Computed values

## IrCo6Ni5 (Cmmm), neutral Ni antisite on the Co site (next to 4 Co, 2 Ir and 6 Ni), 36-atom supercell, elemental reference states
PBEsol results
energy of formation: -0.05 eV

## LaY4 (R-3m), neutral La interstitial, 35-atom cell, Y-rich
PET-OMAD-S (machine-learned potential) results
energy of formation: 0.04 eV

## BeGaAlSe4 (I-4), neutral Al vacancy, 56-atom cell, from the pure elements
r2SCAN+D4 results
remark: doubtful: it includes the strain energy of another functional's geometry
energy of formation: 5.39 eV

## ZrNbSb (Pnma), neutral Sb vacancy defect, 24-atom supercell, elemental reference states
rev-vdW-DF2 results
remark: doubtful: it includes the strain energy of another functional's geometry
energy of formation: 3.55 eV

## Ga5N3P2 (R3m), neutral Ga vacancy defect (site 2 of 5), 30-atom supercell, elemental reference states
HSE06 results
remark: doubtful: it includes the strain energy of another functional's geometry
energy of formation: 5.97 eV

## HfIr3B4 (P63/m), neutral B-on-Ir antisite, 32-atom cell, from the pure elements
r2SCAN+D3(BJ) results
energy of formation: 2.82 eV

## IrPtGe2 (P2_1/m), neutral Pt vacancy defect, 32-atom supercell, elemental reference states
vdW-DF2 results
remark: doubtful: it includes the strain energy of another functional's geometry
energy of formation: 0.15 eV

## Au12CuIn3 (P4/mmm), neutral In vacancy (site 2 of 2), 32-atom cell, from the pure elements
SevenNet-0 (machine-learned potential) results
energy of formation: 0.62 eV